La₃AlS₆ (#156) / PET-OMAD-S+D3(BJ) (machine-learned potential) / min. optical phonon freq. at Γ (imag. as negative): 48.99 cm-1
YScCTe (#186) / PBEsol / elastic tensor component C33: 182.3 GPa / elastic tensor component C44: 73.03 GPa / Voigt-Reuss-Hill Poisson ratio ν_VRH: 0.254 / longitudinal sound velocity vl (polycrystalline): 5.541 km s⁻¹ / S-wave velocity of the polycrystalline material: 3.184 km s⁻¹ / elastic-constant Debye temperature TD: 390.6 K